DFT results

We ran DFT-r2SCAN on SnSi$_{5}$ (space group Cmce) and found that its D$_{calc}$ is 3.34 g/cc, its E$_{hull}$ (compound itself excluded from the hull) is 61 meV per atom, its cohesive energy of the solid is 4.37 eV per atom and its electronic density of states at the Fermi level N(E$_{F}$) is 0.10 per eV per atom.

When Hf$_{4}$NiB (space group P2/m) is calculated with DFT-r2SCAN, the D$_{calc}$ is 12.58 g/cc, the E$_{hull}$ (compound itself excluded from the hull) is 108 meV per atom, the cohesive energy of the solid is 6.37 eV per atom and the electronic density of states at the Fermi level N(E$_{F}$) is 0.80 per eV per atom.

When W4Ge3 (space group C2/m) is calculated with DFT-r2SCAN, the D$_{calc}$ is 11.92 g/cc, the E$_{hull}$ (compound itself excluded from the hull) is 123 meV per atom, the cohesive energy of the solid is 6.09 eV per atom and the electronic density of states at the Fermi level N(E$_{F}$) is 0.31 per eV per atom.

We ran DFT-r2SCAN on MgMn2Rh2P4 (space group P21/m) and found that its D$_{calc}$ is 5.79 g/cc, its E$_{hull}$ (compound itself excluded from the hull) is 98 meV per atom, its cohesive energy of the solid is 4.26 eV per atom and its electronic density of states at the Fermi level N(E$_{F}$) is 0.33 per eV per atom.

When NaAgSn$_{2}$F$_{10}$·2H$_{2}$O (space group P1) is calculated with DFT-r2SCAN, the D$_{calc}$ is 3.91 g/cc, the E$_{hull}$ (compound itself excluded from the hull) is 8 meV per atom and the cohesive energy of the solid is 3.82 eV per atom.

When CoAl$_{2}$Si (space group Cmcm) is calculated with DFT-r2SCAN, the D$_{calc}$ is 4.13 g/cc, the E$_{hull}$ (compound itself excluded from the hull) is 81 meV per atom, the cohesive energy of the solid is 4.42 eV per atom and the electronic density of states at the Fermi level N(E$_{F}$) is 0.41 per eV per atom.

We ran DFT-PBEsol on ScNb$_{2}$C$_{2}$ (space group R$\bar{3}$m) and found that its D$_{calc}$ is 6.41 g/cc, its E$_{hull}$ (compound itself excluded from the hull) is 67 meV per atom and its electronic density of states at the Fermi level N(E$_{F}$) is 0.73 per eV per atom.

We ran r2SCAN+rVV10 on Bi2TeSe5 (space group P21/m) and found that its D$_{calc}$ is 6.67 g/cc, its E$_{hull}$ (compound itself excluded from the hull) is 60 meV per atom and its cohesive energy of the solid is 2.86 eV per atom.

We ran DFT-r2SCAN on La$_{3}$RuIn (space group Pnma) and found that its D$_{calc}$ is 6.50 g/cc, its cohesive energy of the solid is 4.53 eV per atom and its electronic density of states at the Fermi level N(E$_{F}$) is 0.508 per eV per atom.

We ran DFT-r2SCAN on HfFeZn$_{2}$ (space group R3m) and found that its D$_{calc}$ is 10.01 g/cc, its E$_{hull}$ (compound itself excluded from the hull) is 106 meV per atom, its cohesive energy of the solid is 3.62 eV per atom and its electronic density of states at the Fermi level N(E$_{F}$) is 0.44 per eV per atom.

When V$_{2}$P$_{4}$S$_{13}$ (space group P$\bar{1}$) is calculated with r2SCAN+rVV10, the D$_{calc}$ is 2.41 g/cc, the E$_{hull}$ (compound itself excluded from the hull) is -14 meV per atom and the cohesive energy of the solid is 3.89 eV per atom.

When Na$_{6}$Cd$_{2}$O$_{2}$(O$_{2}$)$_{3}$ (space group R3m) is calculated with r2SCAN+rVV10, the D$_{calc}$ is 4.03 g/cc, the E$_{hull}$ (compound itself excluded from the hull) is 52 meV per atom and the cohesive energy of the solid is 3.22 eV per atom.

We ran r2SCAN+U on CaCu$_{3}$TiTc$_{3}$O$_{12}$ (space group R$\bar{3}$) and found that its D$_{calc}$ is 6.08 g/cc.

We ran DFT-r2SCAN on MoB$_{2}$O$_{6}$ (space group Cm) and found that its D$_{calc}$ is 3.08 g/cc, its E$_{hull}$ (compound itself excluded from the hull) is 46 meV per atom and its cohesive energy of the solid is 6.18 eV per atom.

We ran DFT-r2SCAN on Ti2BC (space group Pmma) and found that its D$_{calc}$ is 4.63 g/cc, its E$_{hull}$ (compound itself excluded from the hull) is 47 meV per atom, its cohesive energy of the solid is 6.72 eV per atom and its electronic density of states at the Fermi level N(E$_{F}$) is 0.34 per eV per atom.

When NiPd$_{3}$Cu$_{2}$ (space group P4/mmm) is calculated with DFT-PBEsol, the D$_{calc}$ is 10.84 g/cc, the E$_{hull}$ (compound itself excluded from the hull) is 27 meV per atom and the electronic density of states at the Fermi level N(E$_{F}$) is 1.05 per eV per atom.